Computed values

- monoclinic ZrO2(-111) hydroxylated to 4.5 bridged OH groups/nm², surface Zr atom (bonded to 6 O, and to N of the adsorbate; 1.5 Å below the adsorbate-free surface's top heavy atom) beside intact adsorbed SiH(NMe2)3, areal coverage of 0.75 per square nanometer: r2SCAN+rVV10 (remark: a bond of the surface opens) min. Zr-O bond distance 2.04 Å, distance from Zr to its farthest bonded O neighbor 2.35 Å, r(Zr_surf–N_ads) 2.60 Å
- hydroxylated α-cristobalite SiO2(101) (single silanols, 4.9 OH/nm²), Zr atom (bonded to 4 O, and to O of the surface) of intact adsorbed Zr(OEt)4, areal coverage of 0.61 per square nanometer: r2SCAN+rVV10 min. Zr-O bond distance 1.92 Å, distance from Zr to its farthest bonded O neighbor 2.06 Å, zirconium–oxygen bond distance to the surface 2.43 Å, perpendicular height above the outermost heavy atom of the adsorbate-free substrate 2.1 Å